When zirconium at the Σ9 (114)[1-10] symmetric tilt grain boundary in bcc molybdenum (A = 0.84 nm² per solute) is calculated with r2SCAN meta-GGA (remark: this method missed its lab check), the solute segregation energy to the lowest-energy site from a substitutional site in bulk Mo (negative if bound) is -1.52 eV.